DFT results

hybrid DFT (HSE06) predicts that the (010) surface of Sc2Ag2SnS6 (C2/m, monoclinic) (slab thickness = 16.7 Å) (remark: doubtful: it includes the strain energy of another functional's geometry) has a surface energy σ of 0.76 J/m^2. hybrid DFT (HSE06) gives ordered LiHf0.75Ti0.25RhPb (P-43m, cubic) a formation energy per atom of -0.63 eV per atom. DFT (r2SCAN) predicts that Ga6N3As2Sb (Cm, monoclinic) has a DOS within ~0.4 eV of EF of 0.095 states/eV per atom. PBEsol+D3(BJ)-ATM gives a neutral tellurium monovacancy in UBiTe (P4/nmm, tetragonal) (calculated in a cell of 24 atoms) a DOS within ~0.4 eV of EF of 2.383 states/eV per atom, a spin polarisation near the Fermi level of 85.80 %, a net magnetic moment of the simulation cell (spin only) of 22.77 μ_B and a max. atomic spin moment ms of 2.538 μ_B. DFT (r2SCAN) gives the (10-10) surface of Mg3ZnAl3Ge2 (P-62m, hexagonal) (slab thickness = 11.7 Å) an average distance from each atom to its closest neighbor of 2.636 Å, a film thickness (nucleus to nucleus) of 10.18 Å and a min. internuclear distance of 2.560 Å. r²SCAN+SOC gives the (10-10) surface of Ti3Mo3Ge2Si (P-62m, hexagonal) (slab thickness = 18.1 Å) a DOS within ~0.2 eV of EF of 0.705 states/eV per atom. DFT-PBEsol predicts that Au13In3 (P-6m2) (remark: doubtful) has a DOS within ~0.4 eV of EF of 0.291 states/eV per atom. HISS gives the (11-20) surface of ordered Cd0.5Hg0.5S0.25Se0.75 (P3m1, trigonal) (slab thickness = 10.7 Å) an electron affinity (EA) of 4.36 eV. PET-OMAD-S (machine-learned potential) gives MgCu2SnTe4 (P-42m, tetragonal) a C44 of 20.06 GPa and a Poisson's ratio (Voigt–Reuss–Hill average) of 0.350. rVV10 gives Bi substituting for Nb in 1T-NbTe2 (P-3m1) (11.1% Bi) (remark: doubtful: the cells may differ in a second way, such as a distortion that only some of them made, so their differences needn't come from the stated change) a DOS within ~0.4 eV of EF of 0.560 states/eV per atom. DFT (r2SCAN) gives a gold-for-scandium substitution in 2H-ScCuO2 (P63/mmc, hexagonal) (sublattice concentration 1/8) a net magnetic moment of the simulation cell (spin only) of 2 μ_B and a max. atomic spin moment ms of 0.753 μ_B. LAK gives a neutral rhodium monovacancy in RhPtNiAl3 (P4mm, tetragonal) (calculated in a cell of 24 atoms) a DOS within ~0.4 eV of EF of 0.405 states/eV per atom. DFT-PBEsol predicts that the (11-20) surface of AgInSe2 (R-3m, rhombohedral) (slab thickness = 5.9 Å) has a DOS within ~0.2 eV of EF of 0.459 states/eV per atom. DFT-PBEsol predicts that ordered Ge1.5Si1.5C4 (R3m, rhombohedral) has a C13 of 60.53 GPa, a C33 of 533.8 GPa, a C44 of 148.0 GPa, a Poisson's ratio (Voigt–Reuss–Hill average) of 0.191 and a hardness (Vickers, empirical estimate) of 24.86 GPa. TPSS predicts that a gallium-for-aluminum substitution (site 1 of 3) in LaScAl4 (Pmma, orthorhombic) (sublattice concentration 1/16) has a DOS within ~0.4 eV of EF of 0.562 states/eV per atom. hybrid DFT (HSE06) predicts that the (010) surface of SnZnO2 (Pm, monoclinic) (slab thickness = 5.1 Å) has an electron affinity (EA) of 3.22 eV. hybrid DFT (HSE06) gives the (010) surface of PtNi3 (C2/m) (7.8 Å film) a calculated energy gap of 0.00 eV. PBEsol+DMFT predicts that a neutral Sn-on-Co antisite in La5CoSn (P4/mmm) (28-atom cell) has a largest paramagnetic-state d-shell local moment at long times of 0.160 μ_B and a max. instantaneous d moment of 1.474 μ_B. DFT (LDA) predicts that the (10-10) surface of TiRuP (P-62m) (21.5 Å film) has a work function Φ of 4.15 eV. hybrid DFT (HSE06) gives ordered Ta0.5Nb0.5Pd3 (P-6m2, hexagonal) a volume per atom of 15.2 Å3/atom. DFT (LDA) predicts that PtCoNi2B4 (Pm, monoclinic) has a DOS within ~0.4 eV of EF of 0.463 states/eV per atom. DFT (r2SCAN) predicts that Ni substituting for Zn (4-fold site) in Sr2Zn3InAl4 (C222) (1 in 9) has a ΔE_sub of 0.06 eV. BEEF-vdW predicts that Sn substituting for As (site 1 of 2) in InGa5P3As3 (Pmm2) (1 in 6) has a ΔE_sub of 1.53 eV. DFT (r2SCAN) predicts that the (101) surface of NbRu3Ge2 (P4/mmm, tetragonal) (slab thickness = 8.6 Å) has an average distance from each atom to its closest neighbor of 2.526 Å, a film thickness (nucleus to nucleus) of 7.607 Å and a min. internuclear distance of 2.466 Å.